DFT results

At the transition-state theory on HSE06-D3(BJ)//r2SCAN+rVV10 (no better than guessing on published processes) level, the initial uptake of Si2H6 with no inhibitor on clean silicon (100) with p(2×2) buckled dimers versus amorphous Al2O3 with OH groups at a density of 7.2 nm⁻² (precursor at 10 Pa) (remark: r2SCAN+rVV10 missed its lab check on sticking probabilities; first steps on ideal surfaces, not a film's selectivity; one patch of a glass that a learned potential made; the limits are for a further step that takes 1 s or no time; the slab has a lower form; this approach missed its lab check on selectivity) shows a lower bound on log10 of the uptake rate on bare silicon relative to Al2O3 at 500 °C of 3.6, a lower bound on log10 of the uptake rate on bare silicon relative to Al2O3 at 600 °C of 2.6, a high end of the range of log10(rate of uptake on adsorbate-free Si / rate on Al2O3) at 500 °C of 5.0 and a high end of the range of log10(rate of uptake on adsorbate-free Si / rate on Al2O3) at 600 °C of 4.5.